With PBEsol, we obtain for platinum-site antimony (Sb_Pt) in L12 PtNi3 (1 in 8) a lattice parameter a of 3.608 Å, an average distance from the dopant site to its 12 nearest neighbors of 2.577 Å and a relative change in mean atomic volume of 0.740 %.
Calculations on scandium-site niobium (Nb_Sc) in rock-salt ScSe (1 in 16) with r2SCAN yield a lattice parameter a of 5.460 Å, an average distance from the dopant site to its 6 nearest neighbors of 2.788 Å and a relative change in mean atomic volume of -0.072 %.
Calculations on YInSnBr6 (P312) with HSE06 yield a lattice parameter a of 7.525 Å and a c lattice constant of 7.155 Å.
With r2SCAN, we obtain for CaPt2Ga2 (P4/nmm, tetragonal) a lattice parameter a of 4.133 Å, a c lattice constant of 10.86 Å, a ρ_calc of 10.20 g/cm^3, an average distance from each atom to its closest neighbor of 2.647 Å and a minimum interatomic distance of 2.495 Å.
With HSE06, we obtain for titanium-site germanium (Ge_Ti) in ramsdellite TiO2 (1 in 8) a lattice parameter a of 9.407 Å, a b-axis length of 2.944 Å, a c lattice constant of 4.856 Å, an average distance from the dopant site to its 6 nearest neighbors of 1.905 Å and a relative change in mean atomic volume of -1.283 %.
Calculations on Na6Ca3Ge3Se2Br16 (P1, triclinic) (far pair) with HSE06 yield a lattice parameter a of 7.538 Å, a b-axis length of 7.475 Å, a c lattice constant of 19.69 Å and a d_min(Se–Se) of 6.751 Å.
With r2SCAN, we obtain for NbCoCu (Amm2, orthorhombic) a lattice parameter a of 7.954 Å, a b-axis length of 4.761 Å and a c lattice constant of 8.462 Å.
With HSE06, we obtain for YCuO3 (Pbcm) a lattice parameter a of 3.753 Å, a b-axis length of 12.20 Å, a c lattice constant of 5.256 Å, a ρ_calc of 5.534 g/cm^3, an average distance from each atom to its closest neighbor of 1.904 Å and a minimum interatomic distance of 1.792 Å.
Calculations on CrRh2 (I41/amd) with PBEsol yield a lattice parameter a of 3.714 Å, a c lattice constant of 22.56 Å, a ρ_calc of 11.01 g/cm^3, an average distance from each atom to its closest neighbor of 2.614 Å and a minimum interatomic distance of 2.614 Å.
With PBEsol, we obtain for a (001) slab of La3Ni3Ge2 (about 8 Å thick (on the ordered crystal's own axes)) a lattice parameter a of 4.185 Å, a b-axis length of 10.28 Å, an average distance from each atom to its closest neighbor of 2.537 Å and a vertical height h between the lowest and highest atoms of 5.490 Å.
With r2SCAN, we obtain for P substituting for As (next to 1 As and 3 Pd) in IrPd3As8 (R-3) (1 in 16) a lattice parameter a of 8.431 Å, a c lattice constant of 10.50 Å, an average distance from the dopant site to its 4 nearest neighbors of 2.413 Å and a relative change in mean atomic volume of -0.812 %.
With r2SCAN, we obtain for Pd substituting for Ir in D019 WIr3 (P63/mmc) (1 in 18) a lattice parameter a of 5.511 Å, a c lattice constant of 4.402 Å, an average distance from the dopant site to its 12 nearest neighbors of 2.749 Å and a relative change in mean atomic volume of 0.141 %.